Relaxed structures from a DFT study of these cases:
- the reaction Zr(CH3)3* + F* + CH4(g) → Zr(CH3)4* + HF(g) at a top Zr atom (originally bonded to 6 F) on amorphous ZrF4
- the reaction Zr(CH3)4* → Zr vacancy + Zr(CH3)4(g) at a top Zr atom (originally bonded to 6 F) on amorphous ZrF4
- the reaction Zr* + 4 F* → Zr vacancy + ZrF4(g) at a top Zr atom (originally bonded to 6 F) on amorphous ZrF4
- the reaction Zr* + 4 F* + 4 CH4(g) → Zr vacancy + Zr(CH3)4(g) + 4 HF(g) at a top Zr atom (originally bonded to 6 F) on amorphous ZrF4
- the reaction Zr(CH3)3* + F* + Al(CH3)3(g) → Zr(CH3)4* + AlF(CH3)2(g) at a top Zr atom (originally bonded to 6 F) on amorphous ZrF4
- the reaction Zr* + 4 F* + 4 Al(CH3)3(g) → Zr vacancy + Zr(CH3)4(g) + 4 AlF(CH3)2(g) at a top Zr atom (originally bonded to 6 F) on amorphous ZrF4
- a top Zr atom (originally bonded to 6 F) carrying 3 CH3 (the surface has 3 F fewer) on amorphous ZrF4
- a top Zr atom (originally bonded to 6 F) carrying 4 CH3 (the surface has 4 F fewer) on amorphous ZrF4

They can include metastable forms and reference structures, such as a clean host or a free molecule. Learned potentials proposed many of the starting structures, and made any amorphous part.

A slab (C4F80H12Zr21), relaxed in r2SCAN+rVV10 with the first 29 atoms held:
117
Lattice="11.8 0 0 0 11.8 0 0 0 32.5" pbc="T T F"
F 5.17 3.667 6
F 0.532 4.225 6.299
F 5.885 0.834 6.603
F 3.021 1.759 6.646
F 0.841 9.251 6.901
F 9.832 0.775 7.142
Zr 4.769 2.257 7.186
F 8.232 7.753 7.41
F 10.081 3.403 7.685
F 5.358 6.38 7.696
F 0.776 6.566 7.722
Zr 11.765 4.638 8.037
F 10.121 5.927 7.964
F 6.467 2.883 8.49
F 3.026 7.664 8.563
Zr 1.106 8.451 8.568
F 0.235 2.608 8.72
F 3.941 3.478 8.74
F 10.767 8.273 8.673
F 2.725 10.107 8.707
Zr 10.246 1.605 8.767
F 4.37 0.72 8.857
F 1.751 4.505 8.991
F 11.655 0.06 9.06
Zr 8.93 7.241 9.077
F 4.989 9.115 9.229
Zr 4.928 7.051 9.395
F 8.822 0.213 9.552
F 8.221 5.291 9.582
F 6.931 7.446 9.731
F 8.91 2.832 9.797
F 8.539 9.287 9.826
Zr 4.124 10.894 9.965
F 11.195 4.892 10.119
F 5.748 5.185 10.073
F 3.414 5.934 10.136
F 0.642 9.709 10.098
F 6.3 10.945 10.057
Zr 7.017 3.517 10.312
F 0.853 7.133 10.278
Zr 3.125 3.921 10.565
F 2.246 11.651 10.57
F 2.173 2.302 10.784
F 10.878 1.418 10.854
F 5.014 2.996 10.865
F 9.997 7.055 10.872
F 7.058 1.664 10.999
Zr 8.104 10.868 11.098
Zr 0.29 11.559 11.131
F 10.266 10.636 11.184
F 3.528 9.492 11.38
F 1.497 4.768 11.527
F 4.982 7.477 11.492
F 4.479 0.25 11.603
Zr 11.69 6.111 11.847
F 7.516 4.166 12.13
F 3.972 4.655 12.321
F 8.865 0.456 12.395
F 2.473 7.201 12.393
F 8.31 9.325 12.408
F 6.586 11.108 12.518
F 9.948 5.088 12.562
F 0.736 10.243 12.585
F 0.783 1.014 12.668
F 11.611 7.923 12.767
F 8.113 6.812 13.006
Zr 3.919 8.26 13.127
F 5.024 2.473 13.612
F 0.378 5.517 13.6
F 6.028 8.399 13.618
F 4.437 10.227 13.592
Zr 5.175 0.407 13.706
F 3.132 0.666 13.816
F 2.582 3.055 13.831
Zr 8.382 4.967 13.968
F 10.491 10.978 13.996
F 8.793 2.795 14.057
F 4.44 6.53 14.14
F 2.359 8.971 14.24
F 7.076 1.054 14.261
Zr 4.181 4.358 14.388
F 6.32 4.649 14.408
Zr 7.915 8.481 14.424
Zr 9.141 0.698 14.517
Zr 0.171 9.332 14.55
F 9.93 8.455 14.573
F 8.157 10.585 14.641
Zr 1.414 1.53 14.737
F 11.064 1.524 14.711
F 1.085 11.271 14.893
H 10.711 4.047 15.108
F 2.553 5.257 15.063
F 7.969 6.539 15.314
F 0.594 7.587 15.325
C 9.999 4.799 15.429
F 5.087 0.024 15.534
H 10.442 5.8 15.481
F 0.859 3.29 15.631
F 4.4 3.525 16.062
F 7.069 8.782 16.074
F 2.361 1.265 16.329
F 11.371 9.809 16.275
F 8.973 0.821 16.375
H 9.578 4.551 16.409
Zr 1.004 5.287 16.739
H 2.946 7.254 16.892
H 10.669 7.183 17.268
H 3.659 5.76 17.547
C 2.76 6.385 17.537
C 11.253 6.453 17.833
H 2.089 3.235 18.244
H 0.323 3.222 18.399
C 1.21 3.871 18.397
H 10.559 5.788 18.359
H 2.593 6.746 18.554
H 0.007 7.01 18.6
H 1.288 4.356 19.371

A slab (C4F80H12Zr21), relaxed in r2SCAN+rVV10 with the first 29 atoms held:
117
Lattice="11.8 0 0 0 11.8 0 0 0 32.5" pbc="T T F"
F 5.17 3.667 6
F 0.532 4.225 6.299
F 5.885 0.834 6.603
F 3.021 1.759 6.646
F 0.841 9.251 6.901
F 9.832 0.775 7.142
Zr 4.769 2.257 7.186
F 8.232 7.753 7.41
F 10.081 3.403 7.685
F 5.358 6.38 7.696
F 0.776 6.566 7.722
Zr 11.765 4.638 8.037
F 10.121 5.927 7.964
F 6.467 2.883 8.49
F 3.026 7.664 8.563
Zr 1.106 8.451 8.568
F 0.235 2.608 8.72
F 3.941 3.478 8.74
F 10.767 8.273 8.673
F 2.725 10.107 8.707
Zr 10.246 1.605 8.767
F 4.37 0.72 8.857
F 1.751 4.505 8.991
F 11.655 0.06 9.06
Zr 8.93 7.241 9.077
F 4.989 9.115 9.229
Zr 4.928 7.051 9.395
F 8.822 0.213 9.552
F 8.221 5.291 9.582
F 6.931 7.445 9.731
F 8.911 2.832 9.798
F 8.539 9.287 9.826
Zr 4.125 10.894 9.965
F 11.196 4.892 10.12
F 5.747 5.185 10.072
F 3.413 5.934 10.135
F 0.642 9.709 10.099
F 6.3 10.945 10.058
Zr 7.017 3.516 10.311
F 0.853 7.134 10.28
Zr 3.126 3.922 10.565
F 2.246 11.651 10.57
F 2.172 2.304 10.783
F 10.879 1.419 10.854
F 5.014 2.995 10.865
F 9.998 7.055 10.872
F 7.059 1.664 10.999
Zr 8.105 10.869 11.098
Zr 0.291 11.559 11.131
F 10.267 10.637 11.184
F 3.529 9.492 11.38
F 1.498 4.769 11.53
F 4.981 7.477 11.492
F 4.479 0.249 11.604
Zr 11.69 6.111 11.848
F 7.514 4.167 12.129
F 3.977 4.659 12.317
F 8.866 0.456 12.396
F 2.475 7.2 12.397
F 8.315 9.328 12.409
F 6.587 11.108 12.519
F 9.948 5.086 12.56
F 0.737 10.243 12.585
F 0.785 1.015 12.667
F 11.612 7.922 12.769
F 8.118 6.814 13.004
Zr 3.922 8.26 13.128
F 5.028 2.474 13.611
F 0.372 5.517 13.605
F 6.033 8.405 13.61
F 4.436 10.227 13.594
Zr 5.176 0.408 13.707
F 3.134 0.669 13.821
F 2.588 3.056 13.824
Zr 8.381 4.97 13.966
F 10.493 10.977 13.998
F 8.795 2.795 14.053
F 4.453 6.534 14.138
F 2.358 8.971 14.241
F 7.078 1.056 14.261
Zr 4.185 4.36 14.384
F 6.324 4.648 14.409
Zr 7.917 8.484 14.423
Zr 9.142 0.701 14.517
F 9.932 8.458 14.577
Zr 0.174 9.335 14.55
F 8.159 10.588 14.641
Zr 1.414 1.537 14.735
F 11.065 1.525 14.711
F 1.087 11.274 14.891
F 2.554 5.269 15.038
H 10.709 4.052 15.113
F 7.967 6.543 15.312
F 0.594 7.583 15.324
C 9.992 4.801 15.432
F 5.09 0.024 15.535
H 10.428 5.805 15.482
F 0.858 3.303 15.612
F 4.392 3.531 16.061
F 7.063 8.785 16.069
F 2.353 1.274 16.331
F 11.38 9.809 16.277
F 8.974 0.825 16.375
H 9.572 4.555 16.413
Zr 0.992 5.325 16.702
H 2.957 7.278 16.851
H 10.635 7.196 17.255
H 3.644 5.779 17.523
C 2.754 6.418 17.502
C 11.245 6.483 17.815
H 2.083 3.281 18.219
H 0.318 3.267 18.374
C 1.203 3.917 18.367
H 10.576 5.812 18.364
H 2.587 6.788 18.516
H 0.007 7.059 18.562
H 1.28 4.406 19.34

A slab (C4F80H12Zr21), relaxed in r2SCAN+rVV10 with the first 29 atoms held:
117
Lattice="11.8 0 0 0 11.8 0 0 0 32.5" pbc="T T F"
F 5.17 3.667 6
F 0.532 4.225 6.299
F 5.885 0.834 6.603
F 3.021 1.759 6.646
F 0.841 9.251 6.901
F 9.832 0.775 7.142
Zr 4.769 2.257 7.186
F 8.232 7.753 7.41
F 10.081 3.403 7.685
F 5.358 6.38 7.696
F 0.776 6.566 7.722
Zr 11.765 4.638 8.037
F 10.121 5.927 7.964
F 6.467 2.883 8.49
F 3.026 7.664 8.563
Zr 1.106 8.451 8.568
F 0.235 2.608 8.72
F 3.941 3.478 8.74
F 10.767 8.273 8.673
F 2.725 10.107 8.707
Zr 10.246 1.605 8.767
F 4.37 0.72 8.857
F 1.751 4.505 8.991
F 11.655 0.06 9.06
Zr 8.93 7.241 9.077
F 4.989 9.115 9.229
Zr 4.928 7.051 9.395
F 8.822 0.213 9.552
F 8.221 5.291 9.582
F 6.931 7.452 9.734
F 8.915 2.837 9.797
F 8.538 9.292 9.794
Zr 4.112 10.888 9.962
F 6.296 10.955 10.045
F 11.2 4.919 10.115
F 5.763 5.203 10.091
F 3.423 5.926 10.149
F 0.631 9.706 10.1
Zr 7.021 3.525 10.305
F 0.87 7.136 10.251
Zr 3.134 3.919 10.586
F 2.225 11.656 10.553
F 2.193 2.294 10.813
F 10.866 1.414 10.857
F 5.035 3.023 10.853
F 10.001 7.066 10.881
F 7.059 1.681 10.991
Zr 8.088 10.848 11.083
Zr 0.277 11.554 11.125
F 10.248 10.627 11.171
F 3.488 9.464 11.344
F 1.477 4.742 11.518
F 4.97 7.47 11.493
F 4.444 0.213 11.613
Zr 11.744 6.147 11.838
F 7.59 4.165 12.141
F 2.404 7.18 12.317
F 8.813 0.448 12.391
F 3.892 4.567 12.401
F 8.235 9.255 12.359
F 9.987 5.081 12.542
F 6.565 11.08 12.51
F 0.768 10.273 12.582
F 0.758 1.03 12.672
F 11.637 7.973 12.734
F 7.994 6.671 12.988
Zr 3.852 8.211 13.108
F 5 2.338 13.43
F 0.432 5.603 13.594
F 4.387 10.171 13.559
Zr 5.139 0.351 13.712
F 5.966 8.32 13.668
F 10.417 10.908 13.83
F 3.081 0.64 13.864
Zr 8.494 4.847 13.948
F 8.781 2.77 14.11
F 2.558 3.074 14.069
F 4.285 6.485 14.127
F 2.3 8.911 14.214
F 7.057 0.988 14.294
F 6.465 4.729 14.365
Zr 7.894 8.346 14.366
F 9.892 8.4 14.427
Zr 9.079 0.544 14.527
Zr 4.287 4.269 14.501
Zr 0.092 9.347 14.524
F 8.106 10.452 14.64
F 10.971 1.365 14.714
Zr 1.346 1.49 14.731
F 1.054 11.245 14.923
F 10.129 4.702 15.1
F 8.285 6.411 15.289
F 0.502 3.222 15.518
F 0.465 7.731 15.453
F 5.054 11.733 15.538
H 2.087 5.63 15.587
F 4.982 3.158 15.873
C 2.931 5.086 16.022
F 7.126 8.534 16.072
F 11.067 9.964 16.134
F 8.916 0.681 16.387
F 2.227 1.347 16.379
H 3.525 5.787 16.625
H 2.577 4.29 16.68
H 8.185 3.322 16.752
Zr 10.986 4.021 17.006
C 8.801 3.919 17.437
H 8.416 4.949 17.435
H 0.26 6.516 17.623
H 11.091 1.243 17.756
C 11.448 2.199 18.15
C 11.768 5.653 18.231
H 0.732 2.126 18.298
H 8.622 3.508 18.435
H 0.841 5.324 18.805
H 10.995 5.975 18.941
H 10.984 2.334 19.136

A slab (C4F80H12Zr21), relaxed in r2SCAN+rVV10 with the first 29 atoms held:
117
Lattice="11.8 0 0 0 11.8 0 0 0 32.5" pbc="T T F"
F 5.17 3.667 6
F 0.532 4.225 6.299
F 5.885 0.834 6.603
F 3.021 1.759 6.646
F 0.841 9.251 6.901
F 9.832 0.775 7.142
Zr 4.769 2.257 7.186
F 8.232 7.753 7.41
F 10.081 3.403 7.685
F 5.358 6.38 7.696
F 0.776 6.566 7.722
Zr 11.765 4.638 8.037
F 10.121 5.927 7.964
F 6.467 2.883 8.49
F 3.026 7.664 8.563
Zr 1.106 8.451 8.568
F 0.235 2.608 8.72
F 3.941 3.478 8.74
F 10.767 8.273 8.673
F 2.725 10.107 8.707
Zr 10.246 1.605 8.767
F 4.37 0.72 8.857
F 1.751 4.505 8.991
F 11.655 0.06 9.06
Zr 8.93 7.241 9.077
F 4.989 9.115 9.229
Zr 4.928 7.051 9.395
F 8.822 0.213 9.552
F 8.221 5.291 9.582
F 6.93 7.448 9.735
F 8.913 2.836 9.792
F 8.54 9.289 9.797
Zr 4.115 10.892 9.965
F 6.293 10.955 10.046
F 11.212 4.914 10.118
F 5.752 5.195 10.087
F 3.413 5.936 10.146
F 0.634 9.705 10.1
Zr 7.022 3.523 10.312
F 0.871 7.136 10.262
Zr 3.14 3.928 10.581
F 2.227 11.66 10.551
F 2.193 2.308 10.814
F 10.86 1.411 10.852
F 5.029 3.01 10.854
F 10.007 7.049 10.878
F 7.063 1.679 10.999
Zr 8.091 10.851 11.088
Zr 0.274 11.552 11.117
F 10.253 10.621 11.176
F 3.502 9.475 11.361
F 1.491 4.758 11.545
F 4.969 7.467 11.49
F 4.441 0.222 11.619
Zr 11.732 6.143 11.843
F 7.605 4.173 12.126
F 8.832 0.437 12.397
F 3.946 4.611 12.37
F 2.422 7.187 12.355
F 8.243 9.261 12.36
F 6.57 11.096 12.503
F 0.756 1.042 12.645
F 10.019 5.044 12.554
F 0.766 10.279 12.582
F 11.627 7.973 12.724
F 8.098 6.698 12.984
Zr 3.882 8.226 13.112
F 5.031 2.378 13.471
F 0.402 5.622 13.628
F 5.989 8.294 13.643
F 4.439 10.179 13.573
Zr 5.149 0.368 13.717
F 3.095 0.657 13.887
F 10.432 10.896 13.888
F 2.621 3.073 13.978
Zr 8.504 4.868 13.966
F 8.783 2.764 14.113
F 4.302 6.491 14.152
F 2.343 8.969 14.206
F 7.056 1 14.29
F 6.443 4.706 14.329
Zr 7.907 8.369 14.381
Zr 9.088 0.572 14.537
Zr 4.292 4.29 14.457
F 9.912 8.4 14.485
Zr 0.13 9.353 14.53
F 8.108 10.476 14.61
F 10.983 1.356 14.732
Zr 1.326 1.537 14.686
F 1.065 11.281 14.91
F 0.496 3.334 15.213
F 9.976 4.748 15.221
H 1.936 5.459 15.16
F 8.115 6.435 15.294
F 0.572 7.686 15.368
F 5.054 11.773 15.547
C 2.714 5.099 15.841
F 4.903 3.271 15.93
F 7.099 8.625 16.059
F 11.201 9.897 16.194
F 8.89 0.626 16.392
F 2.095 1.515 16.401
H 2.455 4.224 16.444
H 3.081 5.902 16.481
H 10.136 7.051 16.642
Zr 0.104 4.801 16.842
H 10.018 2.77 17.069
C 10.644 6.51 17.438
C 10.836 3.088 17.722
H 11.506 2.235 17.875
H 11.261 7.224 17.995
H 9.886 6.114 18.127
H 10.413 3.354 18.695
C 1.289 4.849 18.708
H 1.906 5.755 18.745
H 1.95 3.986 18.841
H 0.606 4.88 19.562
